DFT results

When Mg2CdS3 [Cc] is calculated with r2SCAN+rVV10, the ΔH_mix relative to CdS (F-43m) and MgS (F-43m) is -0.769 meV/atom.